Simulation summary

r²SCAN gives strontium tantalum oxynitride (P4/mbm, no. 127) a volumetric mass density of 8.05 g cm⁻³, an energy relative to competing phases of 54 meV per atom and a cohesive energy E_c of 6.67 eV atom⁻¹.
r2SCAN+rVV10 gives Li2MnBeP2 (P4/nmm, no. 129) a volumetric mass density of 2.63 g cm⁻³, an energy relative to competing phases of 41 meV per atom and a cohesive energy E_c of 3.62 eV atom⁻¹.
r2SCAN+U predicts that CdMn3O4 (P63mc, no. 186) has a volumetric mass density of 5.04 g cm⁻³ and an energy relative to competing phases of 34 meV per atom.
r²SCAN gives Cs2LiRuO4 (Cmc21) a volumetric mass density of 4.69 g cm⁻³, an energy relative to competing phases of 32 meV per atom and a cohesive energy E_c of 4.11 eV atom⁻¹.
r²SCAN predicts that MnIrSi (Pnma, no. 62) has a volumetric mass density of 10.72 g cm⁻³, an energy relative to competing phases of -122 meV per atom, a cohesive energy E_c of 5.72 eV atom⁻¹ and a DOS at the Fermi level of 0.05 per eV per atom.
r²SCAN gives CuMnF4 (P21/c) a volumetric mass density of 4.72 g cm⁻³, an energy relative to competing phases of 18 meV per atom and a cohesive energy E_c of 4.14 eV atom⁻¹.
r²SCAN predicts that Na3NiO3 (P-1) has a volumetric mass density of 3.10 g cm⁻³ and a cohesive energy E_c of 3.72 eV atom⁻¹.
r²SCAN gives NaV2O4 (Cmcm, no. 63) a volumetric mass density of 4.51 g cm⁻³, an energy relative to competing phases of 36 meV per atom and a cohesive energy E_c of 5.64 eV atom⁻¹.